| crystal | space group | functional | net spin moment [Bohr magnetons per atom] |
|---|---|---|---|
| GaAsO2 | P63/mmc | r2SCAN | 0.00 |
| BaBiO(BO3) | Pnma | r²SCAN+rVV10 | 0.00 |